Q: What does ωB97M(2)//PBE0-D3(BJ) give for the gas-phase reaction TiBr3 → TiBr2 + Br (remark: not checked against measurements)?
A: The reaction enthalpy at 298 K is 366.2 kJ mol⁻¹.

Task: estimate the CCSD(T)//PBE0-D3(BJ) result for the gas-phase reaction Si(NHiPr)(OMe)3 → Si(NH2)(OMe)3 + propene (remark: not checked against measurements).
Answer: reaction enthalpy at 298 K 66.2 kJ mol⁻¹

Task: estimate the ωB97M(2)//PBE0-D3(BJ) result for the gas-phase reaction Ta(NtBu)(OiPr)3 → Ta(NtBu)H(OiPr)2 + Me2CO (remark: not checked against measurements).
Answer: reaction enthalpy at 298 K 198.0 kJ mol⁻¹

Q: What does PBE0-D3(BJ)//ωB97X-D3(BJ) give for the gas-phase reaction Ru(C2H5)Cp(CO)2 + Si(OH)(NH2)3 → Ru(OSi(NH2)3)(C2H5)(CO)2 + CpH (second reactant: a molecular model of a silanol on nitride; surface modeled: silicon nitride) (remark: not checked against measurements; the new group bends back onto the metal, which a surface may not allow)?
A: The enthalpy of reaction at 298 K is 94.0 kJ mol⁻¹.

Task: estimate the ωB97M(2)//PBE0-D3(BJ) result for the gas-phase reaction Al(CH3CH(CH2)CH3)Cl2 → AlHCl2 + CH3C(CH2)CH3 (remark: the same calculation in ωB97M-V missed its lab check).
Answer: reaction enthalpy at 298 K 114.5 kJ mol⁻¹

Q: What does optB88-vdW//PBE0-D3(BJ) give for the gas-phase reaction Sc(Me-amd)Cp2 → Sc(CH3NC(CH3)NCH2)Cp2 + H (Me-amd: N,N'-dimethylacetamidinate) (remark: not checked against measurements)?
A: The reaction enthalpy at 298 K is 340.4 kJ mol⁻¹.

Q: What does ωB97M(2)//PBE0-D3(BJ) give for the gas-phase reaction BiH2(OtBu) → BiH2(OH) + Me2C=CH2 (remark: not checked against measurements)?
A: The reaction enthalpy at 298 K is 64.7 kJ mol⁻¹.

Q: What does PBE0-D3(BJ)//ωB97X-D3(BJ) give for the gas-phase ligand exchange Al(CH3)2Cl + Al(CH3)2Cl → Al(CH3)Cl2 + Al(CH3)3 (remark: not checked against measurements)?
A: The enthalpy of reaction at 298 K is 17.9 kJ mol⁻¹.